Computed values

GaMgZn (Amm2, orthorhombic) by r2SCAN meta-GGA => C_abs/V of a small sphere in water (400–700 nm) 8.9 μm²/μm³, C_abs/V of a small sphere in water (700–1350 nm) 3.2 μm²/μm³
LiNa2Se4U (Fmmm, orthorhombic) by r2SCAN meta-GGA => Vzz(Li) 0.035 ×10²¹ V/m², quadrupole asymmetry parameter for lithium 0.47, absolute value of eQV_zz/h at the lithium nucleus 0.034 MHz, highest-frequency Li NQR line 0.018 MHz
spinel Fe2NiS4 by r2SCAN meta-GGA => heat of formation -0.47 eV per atom
Bi2In4S9 (P21/m, monoclinic) by r2SCAN+rVV10 => mean net atomic charge of Bi from Bader analysis 1.36 e, mean net atomic charge of In from Bader analysis 1.42 e, mean net atomic charge of S from Bader analysis -0.94 e
ScHf3C2Se2 (P3m1) by r2SCAN meta-GGA (remark: metallic, and in good metals electrons carry most of the heat) => Pugh's ductility index (B/G) 1.34, speed of sound (longitudinal) 5.60 km/s, transverse speed of sound 3.43 km/s, average sound speed v_avg 3.78 km/s, θ_Debye 447 K, minimum lattice thermal conductivity κ_min 1.1 W/m-K
Cs3IrNaO6 (R-3c, rhombohedral) by r2SCAN meta-GGA => modulus of elasticity in shear 17.1 GPa, Young's modulus of elasticity 44.5 GPa, Poisson's ratio ν 0.30, density ρ 5.47 g/cm³, bulk modulus under hydrostatic loading 37.6 GPa, universal anisotropy factor AU 0.46
AuMg8Sn2 (Immm, orthorhombic) by r2SCAN meta-GGA => PDOS(EF) of gold 5d orbitals per eV per atom of Au 0.032, PDOS(EF) of tin 5s orbitals per eV per atom of Sn 0.025, PDOS(EF) of tin 5p orbitals per eV per atom of Sn 0.28
Ga2InPt8 (C2/m, monoclinic) by r2SCAN meta-GGA => PDOS(EF) of platinum 5d orbitals per eV per atom of Pt 0.60, PDOS(EF) of indium 5s orbitals per eV per atom of In 0.056, PDOS(EF) of indium 5p orbitals per eV per atom of In 0.23, PDOS(EF) of gallium 4s orbitals per eV per atom of Ga 0.075, PDOS(EF) of gallium 4p orbitals per eV per atom of Ga 0.20